DFT results

Calculations on the (100) surface plane of Cd3Zn3S4Se2 (#5) (thickness t = 12.1 Å) with HSE06 hybrid DFT yield an electron affinity of 3.8 eV.
Calculations on the (010) surface plane of CaHOF (#31) (thickness t = 11.1 Å) with r2SCAN meta-GGA yield an electron affinity of 1.3 eV.
With HISS, we obtain for the (010) surface plane of YWN3 (#26) (thickness t = 11.8 Å) an electron affinity of 3.3 eV.
With r2SCAN meta-GGA, we obtain for the (100) surface of Lu2Te3 (Fddd) (8.4 Å film) an electron affinity of 3.9 eV.
With MS-PBEl, we obtain for a thin film exposing the (110) face of LiCl (thickness ~12 Å, Na replacing the outermost Li atoms) an electron affinity of 1.6 eV.
Calculations on a nanosheet of ordered ReS0.5Se1.5 (#2) (1 monolayer) with HSE06+D3 yield an electron affinity of 3.8 eV.
Calculations on the (010) surface plane of LaAlO3 (#15) (thickness t = 9.8 Å) with revTPSS yield an electron affinity of 2.2 eV.
Calculations on the (11-20) surface plane of LiAuH2 (#166) (thickness t = 7.8 Å) with DFT (PBEsol) yield an electron affinity of 3.8 eV.